DFT results

crystal  symmetry  case  functional  remark  result
α-alumina  -  F-C pair (F<sub>O</sub>–C<sub>O</sub>), charge state -3, C1 symmetry  RPBE at r2SCAN's lattice  -  mean C–Al distance over 3 neighbors of the defect C atom in a 80-site cell with one k-point 1.904 Å; shortest F–Al bond length at the defect (80-site supercell, single k-point) 1.810 Å
cubic aluminum arsenide  -  vacancy-C pair (Vac<sub>As</sub>–C<sub>As</sub>), q = 0, point group Cs  RPBE at r2SCAN's lattice  the defect has a further local mode, which wasn't calculated  mean C–Al distance over 3 neighbors of the defect C atom in a 64-site cell with one k-point 2.006 Å
wurtzite AlN  P63mc  C on N's site next to S on N's site, charge +1, Cs symmetry  HSE06 at r2SCAN's lattice  -  ⟨d(C–Al)⟩ over 3 Al neighbors of the defect C 1.934 Å